{"formula": "AuK5O2S", "sg": "P4/mmm", "xc": "r²SCAN", "calculated lowest direct band-gap energy E_dir [eV]": 1.829}
{"formula": "PtTe", "sg": "R-3m", "case": "+0.8% biaxial strain in the (0001) plane", "xc": "r2SCAN+D3(BJ)", "DOS near E_F (about ±0.2 eV) [states/eV per atom]": 0.446, "average Fermi velocity [10⁵ m/s]": 8.254, "E_strained − E_unstrained [meV/atom]": 1.517, "mean in-plane stress σ_∥ (positive = tensile) [GPa]": 1.273}
{"formula": "Al4Sb3P", "sg": "P-43m", "xc": "GGA-PBEsol", "highest zone-center phonon frequency of the computed cell [cm-1]": 362.9}
{"formula": "Zn3Co", "sg": "I4/mmm", "xc": "PET-OMat-S (machine-learned potential)", "E_f [eV per atom]": -0.04}